Calculations on an O atom (bonded to 3 In and 1 Ga; 3.43 Å from the defect) at interstitial H (charge -1; as a hydroxyl; nearest metals In at 2.5 Å, In at 2.7 Å, Zn at 2.8 Å, In at 2.8 Å and In at 3.1 Å) in amorphous InGaZnO$_4$ with a low mass density of 5.24 g cm⁻³ with r2SCAN (remark: not checked against measurements; a learned potential made the glass; metals trap two of the electrons, and in HSE06 such forms are almost never as stable as charge +1; includes a lasting rearrangement of the glass; without the cell's charged background, about 0.2 eV higher per unit of positive charge; with the core hole its sign may differ) yield an O 1s BE shift (initial state only) vs. mean O BE of the defect-free film of 0.45 eV and an initial-state contribution to the O 1s binding energy shift, referenced to the same atom with no defect present of 0.10 eV.